First-principles data

monoclinic PtNiGe in Pm was studied in PET-OMat-S (machine-learned potential), where its lowest optical phonon frequency at Γ (imaginary shown as negative) equals 32.95 cm⁻¹.

Within MACE-MPA-0+D3(BJ) (machine-learned potential), tetragonal ordered In0.5Al0.5Sb in P-4m2 (at 8 GPa) is found to have a lowest optical phonon frequency at Γ (imaginary shown as negative) of 26.65 cm⁻¹.

ZnSnAs2 in P-4m2 (on the lattice of ZnSnP2) was studied in PET-OMat-S (machine-learned potential), where its lowest optical phonon frequency at Γ (imaginary shown as negative) equals 34.11 cm⁻¹.

h-ScN in P63/mmc was studied in revPBE, where its lowest optical phonon frequency at Γ (imaginary shown as negative) equals 206.8 cm⁻¹.

Within r2SCAN, AlPt3 in Pm-3m (on the lattice of FePt3) is found to have a lowest optical phonon frequency at Γ (imaginary shown as negative) of 99.04 cm⁻¹.

HfTi8 in Amm2 was studied in PET-MAD-S 1.6 (machine-learned potential), where its lowest optical phonon frequency at Γ (imaginary shown as negative) equals 69.51 cm⁻¹.

Li3Pb in Fm-3m was studied in PBE, where its lowest optical phonon frequency at Γ (imaginary shown as negative) equals 190.8 cm⁻¹.

hexagonal ordered Ta0.25Nb0.75C in P-6m2 was studied in MACE-MPA-0 (machine-learned potential), where its lowest optical phonon frequency at Γ (imaginary shown as negative) equals 99.64 cm⁻¹.

An atomically thin sheet of SnBi2Te4 (on the lattice of GeBi2Te4) was studied in PBEsol, where its lowest optical phonon frequency at Γ (imaginary shown as negative) equals 27.30 cm⁻¹.

orthorhombic TaNiSi2 in Pmm2 was studied in PET-OMat-S (machine-learned potential), where its lowest optical phonon frequency at Γ (imaginary shown as negative) equals 45.39 cm⁻¹.

SrInPb in Pnma was studied in MACE-MPA-0 (machine-learned potential), where its lowest optical phonon frequency at Γ (imaginary shown as negative) equals 28.08 cm⁻¹.

Within MACE-MPA-0 (machine-learned potential), LaLuS3 in C2/m is found to have a lowest optical phonon frequency at Γ (imaginary shown as negative) of -64.82 cm⁻¹.

Within MACE-MPA-0 (machine-learned potential), SnSiS4 in C2 is found to have a lowest optical phonon frequency at Γ (imaginary shown as negative) of -34.92 cm⁻¹.

trigonal CdHgSTe in P3m1 was studied in PBEsol+D3, where its lowest optical phonon frequency at Γ (imaginary shown as negative) equals 13.40 cm⁻¹.

Within PBE+D3, trigonal CdZnSeTe in P3m1 is found to have a lowest optical phonon frequency at Γ (imaginary shown as negative) of -28.65 cm⁻¹.

Within PET-MAD-S 1.6 (machine-learned potential), trigonal YAlInN3 in P3m1 is found to have a lowest optical phonon frequency at Γ (imaginary shown as negative) of 116.6 cm⁻¹.

trigonal ordered Ge0.125Si0.875C in P3m1 was studied in PBEsol, where its lowest optical phonon frequency at Γ (imaginary shown as negative) equals 94.85 cm⁻¹, its average electronic part of the relative permittivity equals 7.295, its polarization-averaged long-wavelength refractive index equals 2.701 and its signed birefringence (n_ε − n_ω) equals 0.062.

rhombohedral CuNiTe2 in R-3m was studied in PET-OMat-S (machine-learned potential), where its lowest optical phonon frequency at Γ (imaginary shown as negative) equals 67.78 cm⁻¹.

Within Stillinger-Weber (force field), trigonal ordered Hg0.375Zn0.625S in P3m1 is found to have a lowest optical phonon frequency at Γ (imaginary shown as negative) of 23.88 cm⁻¹.

Within PBE, hexagonal HfNb3C2N2 in P-6m2 is found to have a lowest optical phonon frequency at Γ (imaginary shown as negative) of 93.51 cm⁻¹.

trigonal GeSSe in P3m1 was studied in PBE+D3(BJ), where its lowest optical phonon frequency at Γ (imaginary shown as negative) equals 143.0 cm⁻¹.

hexagonal WTaSi2 in P-6m2 was studied in r2SCAN, where its lowest optical phonon frequency at Γ (imaginary shown as negative) equals 134.3 cm⁻¹.

Within SevenNet-0 (machine-learned potential), rhombohedral SnSiO3 in R32 is found to have a lowest optical phonon frequency at Γ (imaginary shown as negative) of -98.46 cm⁻¹.

orthorhombic PbSnSTe in Pmm2 was studied in PBEsol, where its lowest optical phonon frequency at Γ (imaginary shown as negative) equals -115.3 cm⁻¹.

Within PET-OMat-S (machine-learned potential), monoclinic Co2SiWO7 in Cm is found to have a lowest optical phonon frequency at Γ (imaginary shown as negative) of -25.06 cm⁻¹.

Within r2SCAN, vacancy-ordered double perovskite cesium hexachlorotellurate (-2% biaxial strain in the (001) plane) is found to have a lowest optical phonon frequency at Γ (imaginary shown as negative) of 46.11 cm⁻¹, an average electronic part of the relative permittivity of 3.189, a polarization-averaged long-wavelength refractive index of 1.786 and a signed birefringence (n_ε − n_ω) of -0.001.

Within Tersoff (force field), GeSi3 in Pmc21 (+4.5% shear strain between [001] and [100]) is found to have a lowest optical phonon frequency at Γ (imaginary shown as negative) of 119.8 cm⁻¹.

Zn3S2Se in P3m1 was studied in r2SCAN, where its lowest optical phonon frequency at Γ (imaginary shown as negative) equals 56.07 cm⁻¹.

orthorhombic AuCd4 in Ccce was studied in revPBE+D3(BJ), where its lowest optical phonon frequency at Γ (imaginary shown as negative) equals -25.89 cm⁻¹.

monoclinic Si2GeO6 in C2 (+1.6% biaxial strain in the (010) plane) was studied in PBE, where its lowest optical phonon frequency at Γ (imaginary shown as negative) equals 106.9 cm⁻¹.

LaYScBiO6 in Pm was studied in MACE-MPA-0 (machine-learned potential), where its lowest optical phonon frequency at Γ (imaginary shown as negative) equals -59.13 cm⁻¹.

cubic ordered AlSb0.25As0.75 in P-43m (+1.5% biaxial strain in the (001) plane) was studied in r2SCAN, where its lowest optical phonon frequency at Γ (imaginary shown as negative) equals 91.83 cm⁻¹.